{"compound": "Ca2Rh2Ge", "space_group": "Fdd2", "method": "DFT-r2SCAN", "unscreened Drude plasma energy [eV]": 2.79, "lowest principal unscreened plasma frequency [eV]": 2.04, "lowest volume plasmon energy Ep [eV]": 10.59, "LSPR quality factor −ε′/ε″ (λ = 633 nm)": 0.01, "solar absorptivity of the opaque material [%]": 48, "visible light transmittance of a 10 nm film [%]": 33}
{"compound": "Ca2Pd3Ga4Al", "space_group": "P-4m2", "method": "DFT-r2SCAN", "unscreened Drude plasma energy [eV]": 5.27, "lowest principal unscreened plasma frequency [eV]": 3.34, "lowest volume plasmon energy Ep [eV]": 13.24, "LSPR quality factor −ε′/ε″ (λ = 633 nm)": 1.5, "solar absorptivity of the opaque material [%]": 27, "visible light transmittance of a 10 nm film [%]": 44}
{"compound": "C4H14Br4N2Pd", "space_group": "P2_1/c", "method": "r2SCAN+rVV10", "ratio of bulk to shear moduli (K/G)": 2.24, "longitudinal sound velocity [km/s]": 3.24, "transverse sound velocity [km/s]": 1.71, "mean acoustic wave velocity [km/s]": 1.91, "Debye characteristic temperature [K]": 255, "minimum phonon thermal conductivity [W m⁻¹ K⁻¹]": 0.74}
{"compound": "K2MgVBr6", "space_group": "P2_1/c", "method": "r2SCAN+U+rVV10", "magnetization M [Bohr magnetons per atom]": 0.30}